Calculated properties

Crystal; Space group; Method; Remark; Result
PtTaS3Se; P3m1, No. 156; HISS+SOC; -; density of states within about 0.2 eV of the Fermi level 0.355 states/eV per atom
Ag2BaSiSe3S; Cm, No. 8; DFT-PBEsol; doubtful; "mean electronic relative permittivity 7.670; long-wavelength refractive index (mean over directions) 2.769"